DFT results

Task: estimate the LDA result for MoTa5C6 (space group C2/m) (at 20 GPa).
Answer: volume 10.1 Å³ per atom